Compound & Symmetry & Case & Functional & Result \\
\hline
CrCo2NaS4 & R-3m & double counting: following, kelvin: 600 & PBEsol+DMFT at 600 K, paramagnetic & DMFT gap in the paramagnetic phase 1.2 eV; largest persistent on-site moment along one axis in the paramagnetic DMFT solution 3.2 μB; highest DMFT-calculated instantaneous local moment along the quantization axis 3.38 μB \\
rhombohedral C2 O6 Pb1 Rb2 & R$\bar{3}$m & - & r²SCAN & formation energy -1.7 eV atom⁻¹ \\